Computed values

the reaction CH3OH* → CH2OH* + H* on Rh(111) precovered with 7.0 Cl per nm², 1.01 nm² cell by rev-vdW-DF2 -> C-H separation at the saddle point for the dissociating bond 1.54 Å, magnitude of the imaginary frequency at the transition state in the rigid-slab approximation 896 cm^-1, q$_{ads}$(TS), net Bader charge 0.13 e, ZPE(TS) − ZPE(reactant state) -0.16 eV
surface reaction CH$_{2}$CHCHCH* + O* ⟶ CH$_{2}$CHCCH* + OH* on the Ru(10$\bar{1}$5) slab by rev-vdW-DF2 -> C-H separation at the saddle point for the dissociating bond 1.34 Å, d(H–O) at the transition state for the incipient bond 1.31 Å, magnitude of the imaginary frequency at the transition state in the rigid-slab approximation 1380 cm^-1, q$_{ads}$(TS), net Bader charge -1.39 e, ZPE(TS) − ZPE(reactant state) -0.12 eV
surface reaction C$_{2}$H$_{5}$* + O* ⟶ CH$_{3}$CH* + OH* on the Mo(111) slab by rev-vdW-DF2 -> C-H separation at the saddle point for the dissociating bond 1.48 Å, d(H–O) at the transition state for the incipient bond 1.27 Å, magnitude of the imaginary frequency at the transition state in the rigid-slab approximation 1498 cm^-1, q$_{ads}$(TS), net Bader charge -1.47 e, ZPE(TS) − ZPE(reactant state) -0.13 eV
surface reaction C$_{2}$H$_{5}$* + O* ⟶ C$_{2}$H$_{4}$* + OH* on the Ir(111) slab by rev-vdW-DF2 -> C-H separation at the saddle point for the dissociating bond 1.38 Å, d(H–O) at the transition state for the incipient bond 1.39 Å, magnitude of the imaginary frequency at the transition state in the rigid-slab approximation 1428 cm^-1, q$_{ads}$(TS), net Bader charge -0.66 e, ZPE(TS) − ZPE(reactant state) -0.15 eV